cleavage of the Y-O bond in Y(OH)2(H2O)-OSi(OH)3 (a model cluster for Y silicate) by aqueous H3PO4, 3 extra explicit H2O, [etchant] = 1 M, incoming ligand coordinates to the metal first / B3LYP-D4/C-PCM (remark: this method missed its lab check; the metal has fewer neighbors than in many solids, so may react far more easily than its film; the metal may hold too few waters; ωB97M-V's barriers on metals are below measured ones; forms with a further bridge, which can be much lower, were left out) / ΔG(lower → upper point) at T = 25 °C using the barrier-determining pair from ωB97M-V 38.8 kJ mol⁻¹
amorphous InGaZnO_x (In/Ga/Zn molar ratio 1/2/1), Ga atom (bonded to 4 O at 1.81 to 1.88 Å) (the 2nd highest in coupling of 3 such), quenched sample no. 6, free of defects / r²SCAN (remark: such values missed their lab check; a learned potential made the glass) / ⁷¹Ga quadrupole coupling constant (C_Q) 12.1 MHz / EFG tensor asymmetry 0.73